{"compound": "triclinic PtAu₂F₈", "space_group": "#2", "method": "r2SCAN+rVV10", "rms vibrational amplitude of F in the a direction at 298 K [Å]": 0.128, "rms displacement of F along the b axis at 298 K [Å]": 0.138, "rms vibrational amplitude of fluorine in the c direction at 298 K [Å]": 0.137}
{"compound": "α-cristobalite-type BeF₂", "method": "r²SCAN", "rms vibrational amplitude of beryllium in the c direction at 298 K [Å]": 0.123, "u_rms,⊥c(Be, 298 K) [Å]": 0.119, "rms vibrational amplitude of fluorine in the c direction at 298 K [Å]": 0.149, "u_rms,⊥c(F, 298 K) [Å]": 0.161}
{"compound": "BaMg(CO3)2", "space_group": "R-3c", "method": "r²SCAN", "rms vibrational amplitude of barium in the c direction at 298 K [Å]": 0.118, "u_rms,⊥c(Ba, 298 K) [Å]": 0.095, "rms vibrational amplitude of magnesium in the c direction at 298 K [Å]": 0.103, "u_rms,⊥c(Mg, 298 K) [Å]": 0.083, "rms vibrational amplitude of carbon in the c direction at 298 K [Å]": 0.102, "u_rms,⊥c(C, 298 K) [Å]": 0.089}
{"compound": "rhombohedral Mg₂NiWO₆", "space_group": "#146", "method": "r2SCAN+U", "rms vibrational amplitude of oxygen in the c direction at 298 K [Å]": 0.076, "u_rms,⊥c(O, 298 K) [Å]": 0.071}
{"compound": "orthorhombic DyCuS₂", "space_group": "#62", "method": "r²SCAN", "rms vibrational amplitude of S in the a direction at 298 K [Å]": 0.093, "rms displacement of S along the b axis at 298 K [Å]": 0.090, "rms vibrational amplitude of sulfur in the c direction at 298 K [Å]": 0.094}
{"compound": "monoclinic ZnFe(PO₄)₂", "space_group": "#11", "method": "r2SCAN+U", "rms vibrational amplitude of P in the a direction at 298 K [Å]": 0.082, "rms displacement of P along the b axis at 298 K [Å]": 0.076, "rms vibrational amplitude of phosphorus in the c direction at 298 K [Å]": 0.072, "rms vibrational amplitude of O in the a direction at 298 K [Å]": 0.095, "rms displacement of O along the b axis at 298 K [Å]": 0.100, "rms vibrational amplitude of oxygen in the c direction at 298 K [Å]": 0.094}
{"compound": "orthorhombic SrThBr₆", "space_group": "#51", "method": "r2SCAN+rVV10", "rms vibrational amplitude of Br in the a direction at 298 K [Å]": 0.121, "rms displacement of Br along the b axis at 298 K [Å]": 0.125, "rms vibrational amplitude of bromine in the c direction at 298 K [Å]": 0.129}
{"compound": "ZnScGaO4", "space_group": "Imma", "method": "r²SCAN", "rms vibrational amplitude of Zn in the a direction at 298 K [Å]": 0.069, "rms displacement of Zn along the b axis at 298 K [Å]": 0.081, "rms vibrational amplitude of zinc in the c direction at 298 K [Å]": 0.074, "rms vibrational amplitude of Sc in the a direction at 298 K [Å]": 0.073, "rms displacement of Sc along the b axis at 298 K [Å]": 0.061, "rms vibrational amplitude of scandium in the c direction at 298 K [Å]": 0.071}
{"compound": "monoclinic Sm₂OS₂", "space_group": "#14", "method": "r²SCAN", "rms vibrational amplitude of S in the a direction at 298 K [Å]": 0.087, "rms displacement of S along the b axis at 298 K [Å]": 0.086, "rms vibrational amplitude of sulfur in the c direction at 298 K [Å]": 0.087}
{"compound": "orthorhombic SrAl₂S₄", "space_group": "#66", "method": "r²SCAN", "rms vibrational amplitude of Sr in the a direction at 298 K [Å]": 0.128, "rms displacement of Sr along the b axis at 298 K [Å]": 0.106, "rms vibrational amplitude of strontium in the c direction at 298 K [Å]": 0.104, "rms vibrational amplitude of Al in the a direction at 298 K [Å]": 0.079, "rms displacement of Al along the b axis at 298 K [Å]": 0.104, "rms vibrational amplitude of aluminum in the c direction at 298 K [Å]": 0.106}
{"compound": "orthorhombic CsIn₃O₅", "space_group": "#62", "method": "r²SCAN", "rms vibrational amplitude of O in the a direction at 298 K [Å]": 0.102, "rms displacement of O along the b axis at 298 K [Å]": 0.089, "rms vibrational amplitude of oxygen in the c direction at 298 K [Å]": 0.097}
{"compound": "trigonal BaMnTeO₆", "space_group": "#149", "method": "r2SCAN+U", "rms vibrational amplitude of barium in the c direction at 298 K [Å]": 0.075, "u_rms,⊥c(Ba, 298 K) [Å]": 0.099, "rms vibrational amplitude of manganese in the c direction at 298 K [Å]": 0.079, "u_rms,⊥c(Mn, 298 K) [Å]": 0.062, "rms vibrational amplitude of tellurium in the c direction at 298 K [Å]": 0.074, "u_rms,⊥c(Te, 298 K) [Å]": 0.060}
{"compound": "tetragonal CH₅B₉Br₅Cs", "space_group": "#129", "method": "r2SCAN+rVV10", "rms vibrational amplitude of hydrogen in the c direction at 298 K [Å]": 0.212, "u_rms,⊥c(H, 298 K) [Å]": 0.228, "rms vibrational amplitude of bromine in the c direction at 298 K [Å]": 0.193, "u_rms,⊥c(Br, 298 K) [Å]": 0.184}
{"compound": "Sc9Ni5Ge8", "space_group": "Immm", "method": "r²SCAN", "rms vibrational amplitude of Sc in the a direction at 298 K [Å]": 0.082, "rms displacement of Sc along the b axis at 298 K [Å]": 0.082, "rms vibrational amplitude of scandium in the c direction at 298 K [Å]": 0.075, "rms vibrational amplitude of Ni in the a direction at 298 K [Å]": 0.079, "rms displacement of Ni along the b axis at 298 K [Å]": 0.078, "rms vibrational amplitude of nickel in the c direction at 298 K [Å]": 0.111}
{"compound": "tetragonal Ba₄Hf₃O₁₀", "space_group": "#139", "method": "r²SCAN", "rms vibrational amplitude of barium in the c direction at 298 K [Å]": 0.076, "u_rms,⊥c(Ba, 298 K) [Å]": 0.084, "rms vibrational amplitude of hafnium in the c direction at 298 K [Å]": 0.058, "u_rms,⊥c(Hf, 298 K) [Å]": 0.053, "rms vibrational amplitude of oxygen in the c direction at 298 K [Å]": 0.091, "u_rms,⊥c(O, 298 K) [Å]": 0.096}
{"compound": "monoclinic SrCO₃", "space_group": "#11", "method": "r²SCAN", "rms vibrational amplitude of O in the a direction at 298 K [Å]": 0.112, "rms displacement of O along the b axis at 298 K [Å]": 0.107, "rms vibrational amplitude of oxygen in the c direction at 298 K [Å]": 0.143}
{"compound": "triclinic Li₃AlMo₂O₆(AsO₄)₂", "space_group": "#2", "method": "r²SCAN", "rms vibrational amplitude of O in the a direction at 298 K [Å]": 0.087, "rms displacement of O along the b axis at 298 K [Å]": 0.089, "rms vibrational amplitude of oxygen in the c direction at 298 K [Å]": 0.093}
{"compound": "hexagonal Y₃CuGeSe₇", "space_group": "#173", "method": "r²SCAN", "rms vibrational amplitude of yttrium in the c direction at 298 K [Å]": 0.114, "u_rms,⊥c(Y, 298 K) [Å]": 0.097, "rms vibrational amplitude of copper in the c direction at 298 K [Å]": 0.175, "u_rms,⊥c(Cu, 298 K) [Å]": 0.100, "rms vibrational amplitude of germanium in the c direction at 298 K [Å]": 0.082, "u_rms,⊥c(Ge, 298 K) [Å]": 0.093}
{"compound": "tetragonal Fe₂As", "space_group": "#129", "method": "r²SCAN", "rms vibrational amplitude of iron in the c direction at 298 K [Å]": 0.087, "u_rms,⊥c(Fe, 298 K) [Å]": 0.095, "rms vibrational amplitude of arsenic in the c direction at 298 K [Å]": 0.081, "u_rms,⊥c(As, 298 K) [Å]": 0.086}
{"compound": "rhombohedral Al₆C₃N₂", "space_group": "#166", "method": "r²SCAN", "rms vibrational amplitude of aluminum in the c direction at 298 K [Å]": 0.059, "u_rms,⊥c(Al, 298 K) [Å]": 0.062, "rms vibrational amplitude of carbon in the c direction at 298 K [Å]": 0.062, "u_rms,⊥c(C, 298 K) [Å]": 0.060, "rms vibrational amplitude of nitrogen in the c direction at 298 K [Å]": 0.058, "u_rms,⊥c(N, 298 K) [Å]": 0.066}
{"compound": "tetragonal MnFe₄SiB₂", "space_group": "#140", "method": "r²SCAN", "rms vibrational amplitude of manganese in the c direction at 298 K [Å]": 0.058, "u_rms,⊥c(Mn, 298 K) [Å]": 0.053, "rms vibrational amplitude of iron in the c direction at 298 K [Å]": 0.062, "u_rms,⊥c(Fe, 298 K) [Å]": 0.062, "rms vibrational amplitude of silicon in the c direction at 298 K [Å]": 0.058, "u_rms,⊥c(Si, 298 K) [Å]": 0.061}
{"compound": "CoC2N4H2", "space_group": "Pnnm", "method": "r²SCAN", "rms vibrational amplitude of Co in the a direction at 298 K [Å]": 0.111, "rms displacement of Co along the b axis at 298 K [Å]": 0.089, "rms vibrational amplitude of cobalt in the c direction at 298 K [Å]": 0.117, "rms vibrational amplitude of C in the a direction at 298 K [Å]": 0.113, "rms displacement of C along the b axis at 298 K [Å]": 0.097, "rms vibrational amplitude of carbon in the c direction at 298 K [Å]": 0.117}
{"compound": "triclinic Rb₂Zn(H₂P₂O₇)₂·2H₂O", "space_group": "#2", "method": "r²SCAN", "rms vibrational amplitude of O in the a direction at 298 K [Å]": 0.140, "rms displacement of O along the b axis at 298 K [Å]": 0.150, "rms vibrational amplitude of oxygen in the c direction at 298 K [Å]": 0.131}
{"compound": "orthorhombic Rb₂PtSe₂", "space_group": "#71", "method": "r2SCAN+rVV10", "rms vibrational amplitude of Se in the a direction at 298 K [Å]": 0.091, "rms displacement of Se along the b axis at 298 K [Å]": 0.087, "rms vibrational amplitude of selenium in the c direction at 298 K [Å]": 0.141}